First-principles data

optB88-vdW run on Ni2Hf3Si3 (#63), +1.5% biaxial strain in the (001) plane, other dimensions held finished: density of electronic states g(E) within roughly 0.4 eV on either side of the Fermi level = 0.475 states/eV per atom
DFT-PBE run on Co3S4 (#227), -2% biaxial strain in the (001) plane finished: density of electronic states g(E) within roughly 0.4 eV on either side of the Fermi level = 0.636 states/eV per atom, strain energy per atom = 7.802 meV atom⁻¹, direction-averaged in-plane stress σ_ip (positive for tension) = -4.477 GPa